Calculated properties

1. Cd3 Se2 Te1 (P3m1), +0.75% uniaxial strain along [0001]: HSE06@PBE computed minimum direct band gap 0.809 eV
2. Mg1 O3 Os1 (R3̄): SevenNet-l3i5 (machine-learned potential) (remark: doubtful: it relaxed to a cell whose proportions differ from the given one's by over 8%) wavenumber of the lowest-lying optical phonon at the Brillouin zone centre (negative if imaginary) 132.0 cm⁻¹
3. Hg2 S1 Se1 (P3m1): SevenNet-l3i5 (machine-learned potential) GH 12.33 GPa, E_VRH 33.90 GPa, elastic constant C11 61.99 GPa, elastic constant C12 39.67 GPa, elastic constant C13 32.82 GPa, elastic constant C33 71.10 GPa
4. Al1 Ga1 P2 (P4̄m2): DFT (LDA) atomic volume 20.0 Å³/atom
5. V1 W1 (Cmmm), +1% biaxial strain in the (001) plane: DFT-PBEsol maximum first-shell W–neighbour separation r_max 2.711 Å, out-of-plane strain normal to (001) -1.018 %
6. Cr1 Li1 S2 (C2/m), -0.5% uniaxial strain along [001]: MACE-MPA-0 (machine-learned potential) total energy per atom referenced to zero strain 0.126 meV/atom, tension-positive uniaxial stress -0.505 GPa
7. Ta2N (I41/amd): DFT (LDA) D(E) averaged from about 0.2 eV below to about 0.2 eV above EF 0.390 states/eV per atom
8. Mo1 N6 Nb2 Ta2 V1 (P6̄), +1% uniaxial strain along [0001]: DFT (r2SCAN) atomic volume 11.1 Å³/atom